First-principles data

DFT (r2SCAN) predicts that Zr2HfTaC2N2 (space group C2/m) has a mean distance from the Zr site to its 6 nearest neighbours of 2.314 Å.